formula & space group & theory & B0 [GPa] \\
\hline
silver tetrachlorogallate & P-42c & r2SCAN+rVV10 & 12 \\
In2 Na1 O4 Rb1 & R-3m & r²SCAN & 102 \\
Fe5V(PO4)6 & R3 & r2SCAN+U & 149 \\
O24 P6 Sr1 Ti4 & R-3 & r2SCAN+U & 68 \\
Ac2AsSe & Fd-3m & r²SCAN & 65 \\
Ba7 F17 Y1 & F-43m & r²SCAN & 68 \\
Ba31O30(OH)Cl & I4mm & r²SCAN & 68 \\
La4AlTe3 & Pm-3m & r²SCAN & 54 \\
As2 Mg1 Se2 Sr3 Zn1 & R3m & r2SCAN+rVV10 & 52 \\
Cu1 S2 Zn1 & I-42d & r²SCAN & 83 \\
Bi1 Cs1 Pb2 S2 Se2 & R-3m & r2SCAN+rVV10 & 43 \\
Al1 B4 Fe4 & Immm & r²SCAN & 232 \\